{"formula": "CsAgBr2Cl", "sg": "I4/mmm", "case": "neutral Br-on-Ag antisite (4-fold site), 30-atom cell", "xc": "LDA", "highest spin magnetic moment among all atomic sites [μ_B]": 0.002}
{"formula": "tetragonal gadolinium oxytelluride", "sg": "I4/mmm", "case": "(101) surface plane, slab thickness = 11.2 Å", "xc": "EV93", "highest spin magnetic moment among all atomic sites [μ_B]": 6.751}
{"formula": "orthorhombic CoCrMgS4", "sg": "Imma", "xc": "PBEsol", "highest spin magnetic moment among all atomic sites [μ_B]": 2.686}
{"formula": "orthorhombic GaNO2Zn2", "sg": "Cmc21", "case": "Pb atom occupying a Ga lattice site, 1/6 substitution", "xc": "r²SCAN", "highest spin magnetic moment among all atomic sites [μ_B]": 0.192}
{"formula": "orthorhombic AuCsTe3U", "sg": "Cmcm", "case": "(110) surface plane, slab thickness = 4.2 Å", "xc": "PBEsol", "highest spin magnetic moment among all atomic sites [μ_B]": 2.131}
{"formula": "tetragonal O2TeU2", "sg": "I4/mmm", "case": "(101) surface plane, slab thickness = 11.1 Å", "xc": "r²SCAN", "highest spin magnetic moment among all atomic sites [μ_B]": 2.725}
{"formula": "cubic Ba2MoNbO6", "sg": "Fm-3m", "case": "Sc atom occupying a Mo lattice site, 1/4 substitution", "xc": "r²SCAN", "highest spin magnetic moment among all atomic sites [μ_B]": 1.721}
{"formula": "orthorhombic Cr5Pt3", "sg": "Cmmm", "case": "Al atom occupying a Pt lattice site (next to 8 Cr and 4 Pt), 1/12 substitution", "xc": "PBEsol", "remark": "doubtful", "highest spin magnetic moment among all atomic sites [μ_B]": 2.267}
{"formula": "PtNiF2", "sg": "R-3m", "xc": "r²SCAN", "highest spin magnetic moment among all atomic sites [μ_B]": 1.710}
{"formula": "rhombohedral KPrS2", "sg": "R-3m", "case": "(11-20) surface plane, slab thickness = 4.1 Å", "xc": "r²SCAN", "highest spin magnetic moment among all atomic sites [μ_B]": 1.877}
{"formula": "hexagonal Al9Mn3Si", "sg": "P63/mmc", "xc": "LDA", "remark": "doubtful: the moment doesn't fit the electron count, so bands are partly filled on this k-mesh", "highest spin magnetic moment among all atomic sites [μ_B]": 0.888}
{"formula": "cubic BaHfNaNbO6", "sg": "F-43m", "case": "W atom occupying a Nb lattice site, 1/4 substitution", "xc": "PBEsol", "remark": "doubtful", "highest spin magnetic moment among all atomic sites [μ_B]": 0.066}
{"formula": "rhombohedral potassium hexafluoroosmate(V)", "sg": "R-3", "xc": "PBEsol", "highest spin magnetic moment among all atomic sites [μ_B]": 2.168}
{"formula": "tetragonal Cl2FHSr2", "sg": "P-4m2", "case": "Se atom occupying a Cl lattice site, 1/16 substitution", "xc": "PBEsol", "remark": "doubtful: two programs disagree under PBEsol", "highest spin magnetic moment among all atomic sites [μ_B]": 0.518}
{"formula": "CoMn2O6", "case": "2D form", "xc": "PBEsol", "highest spin magnetic moment among all atomic sites [μ_B]": 2.455}
{"formula": "tetragonal FeTa5", "sg": "P4/mmm", "case": "(110) surface plane, slab thickness = 4.5 Å", "xc": "vdW-DF-cx", "highest spin magnetic moment among all atomic sites [μ_B]": 0.002}